## rubidium hydride (No. 225), lattice fixed to that of CsH
LDA results
mean clamped-ion dielectric constant: 2.903
zero-frequency electronic refractive index (directional average): 1.704
Δn (ne − no): 0.000